Relaxed structures from a DFT study of O3 adsorbed on Ir(211) precovered with 1.6 hfac per nm²

They can include metastable forms and reference structures, such as a clean host or a free molecule. Learned potentials proposed many of the starting structures, and made any amorphous part.

A slab (C15F18H3Ir120O9), relaxed in rev-vdW-DF2 with the first 60 atoms held:
165
Lattice="13.643 0 0 -2.7286 13.3674 0 0 0 30" pbc="T T F"
Ir 6.822 0 6
Ir -0.273 1.337 6
Ir 6.276 2.674 6
Ir -0.819 4.01 6
Ir 5.73 5.347 6
Ir -1.364 6.684 6
Ir 5.184 8.02 6
Ir -1.91 9.357 6
Ir 4.639 10.694 6
Ir -2.456 12.031 6
Ir 2.183 0.446 6.788
Ir 8.732 1.782 6.788
Ir 1.637 3.119 6.788
Ir 8.186 4.456 6.788
Ir 1.091 5.792 6.788
Ir 7.64 7.129 6.788
Ir 0.546 8.466 6.788
Ir 7.094 9.803 6.788
Ir 0 11.139 6.788
Ir 6.549 12.476 6.788
Ir 11.187 0.891 7.575
Ir 4.093 2.228 7.575
Ir 10.642 3.565 7.575
Ir 3.547 4.901 7.575
Ir 10.096 6.238 7.575
Ir 3.002 7.575 7.575
Ir 9.55 8.912 7.575
Ir 2.456 10.248 7.575
Ir 9.004 11.585 7.575
Ir 1.91 12.922 7.575
Ir 0 0 8.363
Ir 6.549 1.337 8.363
Ir -0.546 2.674 8.363
Ir 6.003 4.01 8.363
Ir -1.091 5.347 8.363
Ir 5.457 6.684 8.363
Ir -1.637 8.02 8.363
Ir 4.912 9.357 8.363
Ir -2.183 10.694 8.363
Ir 4.366 12.031 8.363
Ir 9.004 0.446 9.151
Ir 1.91 1.782 9.151
Ir 8.459 3.119 9.151
Ir 1.364 4.456 9.151
Ir 7.913 5.792 9.151
Ir 0.819 7.129 9.151
Ir 7.367 8.466 9.151
Ir 0.273 9.803 9.151
Ir 6.822 11.139 9.151
Ir -0.273 12.476 9.151
Ir 4.366 0.891 9.938
Ir 10.914 2.228 9.938
Ir 3.82 3.565 9.938
Ir 10.369 4.901 9.938
Ir 3.274 6.238 9.938
Ir 9.823 7.575 9.938
Ir 2.729 8.912 9.938
Ir 9.277 10.248 9.938
Ir 2.183 11.585 9.938
Ir 8.732 12.922 9.938
Ir 6.79 0.001 10.718
Ir 13.343 1.331 10.718
Ir 6.248 2.668 10.718
Ir 12.792 4.004 10.718
Ir 5.699 5.339 10.72
Ir 12.249 6.676 10.717
Ir 5.161 8.012 10.717
Ir 11.707 9.348 10.714
Ir 4.615 10.688 10.712
Ir 11.151 12.024 10.714
Ir 7.077 9.798 11.445
Ir 2.147 0.433 11.463
Ir 8.709 1.783 11.457
Ir 1.605 3.115 11.459
Ir 8.155 4.45 11.456
Ir 1.058 5.79 11.457
Ir 7.617 7.119 11.453
Ir 0.526 8.458 11.451
Ir -0.037 11.128 11.455
Ir 6.516 12.471 11.464
Ir 11.192 0.906 12.289
Ir 4.092 2.233 12.264
Ir 10.637 3.569 12.336
Ir 3.545 4.937 12.302
Ir 10.101 6.233 12.304
Ir 3.008 7.581 12.302
Ir 9.554 8.913 12.267
Ir 2.464 10.246 12.263
Ir 9.017 11.584 12.322
Ir 1.925 12.896 12.296
Ir 6.555 1.335 13.149
Ir -0.541 2.677 13.112
Ir 5.99 4.005 13.138
Ir -1.091 5.346 13.124
Ir 5.47 6.694 13.143
Ir -1.619 8.026 13.122
Ir 4.925 9.372 13.112
Ir -2.18 10.701 13.116
Ir 4.369 12.028 13.11
Ir 10.91 13.363 13.118
Ir 8.961 0.438 13.762
Ir 1.881 1.775 13.784
Ir 8.41 3.119 13.779
Ir 1.346 4.447 13.777
Ir 7.861 5.764 13.767
Ir 0.776 7.105 13.766
Ir 7.32 8.466 13.755
Ir 0.236 9.805 13.761
Ir 6.837 11.133 13.774
Ir -0.263 12.472 13.787
Ir 4.264 0.901 14.505
Ir 3.725 3.52 14.504
Ir 10.846 2.218 14.612
Ir 10.292 4.895 14.553
Ir 3.206 6.213 14.556
Ir 9.748 7.566 14.555
Ir 2.671 8.903 14.556
Ir 9.19 10.207 14.569
Ir 2.097 11.572 14.58
Ir 8.676 12.911 14.557
O 0.099 1.198 16.41
C 10.232 8.478 16.403
C 3.195 9.815 16.393
O 9.806 9.762 16.424
O 2.765 11.101 16.41
O 8.398 13.292 16.486
C 10.7 1.202 16.567
C 11.609 2.331 16.622
O 10.095 5.147 16.604
O 3.012 6.454 16.611
C 9.215 7.4 16.601
C 2.189 8.735 16.607
F -1.182 9.303 16.621
F 5.439 10.624 16.554
C 13.076 2.163 16.736
F 8.448 0.444 16.8
F -0.174 4.537 16.751
F 12.183 7.138 16.792
F 5.14 8.469 16.809
H 8.251 7.812 16.931
C 11.614 8.338 17.047
H 1.228 9.143 16.951
C 4.589 9.692 17.022
H 11.212 3.223 17.116
C 9.517 6.102 17.183
C 2.496 7.435 17.197
C 9.363 1.299 17.315
F 8.835 2.544 17.282
F 1.466 3.255 17.424
C 0.136 3.385 17.41
F 11.511 8.46 18.392
F 4.497 9.862 18.362
F 7.756 5.258 18.506
F 9.546 0.965 18.612
C 8.999 5.786 18.6
F 0.777 6.706 18.644
F -0.301 3.518 18.685
C 2.051 7.174 18.653
F 9.796 4.903 19.221
F 2.835 6.273 19.252
F 8.923 6.905 19.346
F 2.067 8.317 19.368
O 5.084 4.479 20.176
O 3.629 2.864 20.456
O 4.472 3.678 20.967

A slab (C15F18H3Ir120O9), relaxed in rev-vdW-DF2 with the first 60 atoms held:
165
Lattice="13.643 0 0 -2.7286 13.3674 0 0 0 27.5" pbc="T T F"
Ir 6.822 0 6
Ir -0.273 1.337 6
Ir 6.276 2.674 6
Ir -0.819 4.01 6
Ir 5.73 5.347 6
Ir -1.364 6.684 6
Ir 5.184 8.02 6
Ir -1.91 9.357 6
Ir 4.639 10.694 6
Ir -2.456 12.031 6
Ir 2.183 0.446 6.788
Ir 8.732 1.782 6.788
Ir 1.637 3.119 6.788
Ir 8.186 4.456 6.788
Ir 1.091 5.792 6.788
Ir 7.64 7.129 6.788
Ir 0.546 8.466 6.788
Ir 7.094 9.803 6.788
Ir 0 11.139 6.788
Ir 6.549 12.476 6.788
Ir 11.187 0.891 7.575
Ir 4.093 2.228 7.575
Ir 10.642 3.565 7.575
Ir 3.547 4.901 7.575
Ir 10.096 6.238 7.575
Ir 3.002 7.575 7.575
Ir 9.55 8.912 7.575
Ir 2.456 10.248 7.575
Ir 9.004 11.585 7.575
Ir 1.91 12.922 7.575
Ir 0 0 8.363
Ir 6.549 1.337 8.363
Ir -0.546 2.674 8.363
Ir 6.003 4.01 8.363
Ir -1.091 5.347 8.363
Ir 5.457 6.684 8.363
Ir -1.637 8.02 8.363
Ir 4.912 9.357 8.363
Ir -2.183 10.694 8.363
Ir 4.366 12.031 8.363
Ir 9.004 0.446 9.151
Ir 1.91 1.782 9.151
Ir 8.459 3.119 9.151
Ir 1.364 4.456 9.151
Ir 7.913 5.792 9.151
Ir 0.819 7.129 9.151
Ir 7.367 8.466 9.151
Ir 0.273 9.803 9.151
Ir 6.822 11.139 9.151
Ir -0.273 12.476 9.151
Ir 4.366 0.891 9.938
Ir 10.914 2.228 9.938
Ir 3.82 3.565 9.938
Ir 10.369 4.901 9.938
Ir 3.274 6.238 9.938
Ir 9.823 7.575 9.938
Ir 2.729 8.912 9.938
Ir 9.277 10.248 9.938
Ir 2.183 11.585 9.938
Ir 8.732 12.922 9.938
Ir 6.79 0.001 10.718
Ir 13.343 1.331 10.718
Ir 6.248 2.668 10.718
Ir 12.792 4.004 10.718
Ir 5.699 5.339 10.72
Ir 12.25 6.676 10.717
Ir 5.161 8.012 10.717
Ir 11.707 9.348 10.714
Ir 4.614 10.688 10.711
Ir 11.152 12.024 10.714
Ir 7.077 9.798 11.444
Ir 2.148 0.433 11.463
Ir 8.709 1.783 11.457
Ir 1.605 3.114 11.459
Ir 8.156 4.45 11.455
Ir 1.057 5.79 11.457
Ir 7.617 7.119 11.453
Ir 0.526 8.458 11.451
Ir -0.037 11.128 11.455
Ir 6.516 12.471 11.465
Ir 11.192 0.907 12.29
Ir 4.093 2.233 12.264
Ir 10.637 3.569 12.339
Ir 3.545 4.937 12.3
Ir 10.102 6.233 12.305
Ir 3.008 7.582 12.302
Ir 9.555 8.913 12.266
Ir 2.464 10.245 12.264
Ir 9.018 11.584 12.32
Ir 1.925 12.896 12.296
Ir 6.554 1.335 13.147
Ir -0.542 2.678 13.112
Ir 5.99 4.005 13.137
Ir -1.091 5.346 13.122
Ir 5.471 6.695 13.142
Ir -1.619 8.026 13.122
Ir 4.925 9.372 13.111
Ir -2.178 10.701 13.115
Ir 4.369 12.027 13.109
Ir 10.911 13.363 13.117
Ir 8.961 0.437 13.762
Ir 1.881 1.775 13.784
Ir 8.409 3.119 13.779
Ir 1.348 4.447 13.776
Ir 7.862 5.764 13.766
Ir 0.777 7.105 13.766
Ir 7.32 8.467 13.754
Ir 0.237 9.804 13.762
Ir 6.838 11.133 13.774
Ir -0.262 12.472 13.787
Ir 4.263 0.901 14.505
Ir 3.725 3.519 14.503
Ir 10.84 2.219 14.617
Ir 10.29 4.894 14.556
Ir 3.209 6.213 14.554
Ir 9.748 7.568 14.552
Ir 2.671 8.902 14.558
Ir 9.191 10.208 14.568
Ir 2.098 11.572 14.581
Ir 8.68 12.912 14.554
O 0.089 1.23 16.398
C 10.23 8.475 16.402
C 3.203 9.814 16.392
O 9.817 9.764 16.419
O 2.768 11.099 16.411
F 5.445 10.629 16.545
O 8.412 13.278 16.485
C 10.697 1.181 16.575
C 11.582 2.324 16.64
F -0.163 4.542 16.621
O 10.063 5.149 16.609
O 3.028 6.452 16.608
C 9.198 7.411 16.593
C 2.199 8.732 16.614
F -1.18 9.281 16.64
F 8.419 0.456 16.654
C 13.055 2.178 16.743
F 12.166 7.117 16.798
F 5.153 8.473 16.802
H 8.238 7.836 16.915
H 1.241 9.138 16.966
C 4.598 9.695 17.016
C 11.606 8.32 17.056
H 11.171 3.199 17.151
C 9.474 6.107 17.173
C 2.511 7.431 17.197
C 9.336 1.24 17.285
F 8.834 2.492 17.346
F 1.451 3.279 17.392
C 0.121 3.431 17.364
F 7.625 5.33 18.407
F 11.493 8.435 18.401
F 4.511 9.865 18.357
F 9.449 0.771 18.544
F -0.31 3.673 18.619
C 8.893 5.794 18.565
F 0.768 6.747 18.635
C 2.062 7.158 18.648
F 9.613 4.866 19.204
F 2.805 6.206 19.223
F 8.834 6.906 19.324
O 12.463 0.91 19.361
F 2.133 8.28 19.392
O 11.162 2.495 20.15
O 11.92 1.487 20.378
